First-principles data

1. Si dangling bond (backed by three C) with added NH2 near the interface of nitrided SiO2 on the polar faces of 4H-SiC, 0.7 Å inside 4H-SiC at interface 1 with nitrided SiO2 (Si face, (0001)): TASK (remark: one site in one model; a metastable level in HSE06; a lower structure may be missing; the passivant also bonds to other atoms; its rebonding leaves an atom further out short of a bond; its depth differs with its charge; the same calculation in HSE06 missed its lab check) thermodynamic charge-state transition energy (+2/+1) measured from the valence band top of 4H-SiC 1.35 eV